First-principles data

α-cristobalite SiO2 cut along the (101) plane and hydroxylated to 4.9 Q³ Si–OH groups per nm², etch step (*O)3SiCl + H2O(g) → (*O)2SiCl(OH) + *OH (H2O breaking the Si-O back bond), cell area 1.63 nm² by HSE06-D3(BJ)//r2SCAN+rVV10 with a CCSD(T) cluster correction (remark: r2SCAN+rVV10 missed its lab check on barriers; a higher saddle may lie on the way) => barrier height ΔE‡ above the adsorbed pre-reaction complex 2.06 eV